- Ga7AlAs2Sb6 (Pm, no. 6), neutral antimony vacancy (site 5 of 6), 32-atom supercell, referenced to the pure elements: r2SCAN energy of formation 2.9 eV
- TaNbW2 (P4/mmm, no. 123): PET-OMAD-S (machine-learned potential) E_form 0.0 eV atom⁻¹